Calculated properties

Calculations on RuO4 adsorbed on bare monoclinic HfO2(001) (coverage 0.95 per nm², intact) with r²SCAN+rVV10 (remark: not checked against measurements; the surface is metastable, as it has a lower form; a bond of the surface opens) yield an adsorption energy (negative if bound) of -3.09 eV.
Calculations on polar orthorhombic (Pca21) Hf0.5Zr0.5O2 ((101) film at -3% biaxial strain, one quasi-random Hf16Zr16O64 cell, uniform polarization reversal with the polar and spacer layers swapping roles) with r²SCAN+rVV10 (remark: this method missed its lab check; probably an upper bound; real films switch at far lower fields) yield an Ec,int from the path's maximum slope, forward direction of 18.7 MV/cm and a theoretical intrinsic coercivity from the steepest slope of the polarization-reversal path, backward of 9.1 MV/cm.
Calculations on an O atom (bonded to 3 In and 1 Zn; 3.80 Å from the defect) at an O vacancy (charge +2; the missing O was bonded to 1 In and 4 Zn; nearest metals Zn at 2.0 Å, Zn at 2.1 Å, Zn at 2.3 Å, In at 2.4 Å and Zn at 3.0 Å) in In-Zn-O in the amorphous phase (In:Zn at. ratio 1:3) with r2SCAN meta-GGA (remark: such values missed their lab check; a learned potential made the glass; includes a lasting rearrangement of the glass) yield a C_Q(¹⁷O) of -1.27 MHz and an asymmetry ηQ of the quadrupole coupling tensor of 0.88.
With DFT (PBEsol), we obtain for the sulfur-vacancy pair (S_P–Vac_P) in zinc-blende GaP (in the lowest-energy configuration along its migration path) (remark: a rival form or path lies close; not checked against measurements) a relaxation volume in charge state -2 with the Fermi level at the valence band maximum of -12.1 Å³ and a relaxation volume in charge state -2 with the Fermi level at the conduction band minimum of -5.3 Å³.